Computed values

- amorphous SiO$_{2}$ with 4.1 OH/nm², reaction O-[C3H9Si]* + WCl5 → O-WCl4* + [C3H9Si]Cl at a full inhibitor layer of (dimethylamino)trimethylsilane (bound by SiMe3(NMe2) + H* → SiC3H9* + C2H7N; 2.8 per nm²), in-plane cell area 1.45 nm²: r2SCAN+rVV10 (remark: one patch of a glass that a learned potential made; the slab has a lower form) Bader net atomic charge of the reacting O at the saddle point -1.45 e, Bader net atomic charge of the reacting Si at the saddle point 2.81 e, Bader net atomic charge of the reacting W at the saddle point 2.40 e, Bader net atomic charge of the reacting Cl at the saddle point -0.59 e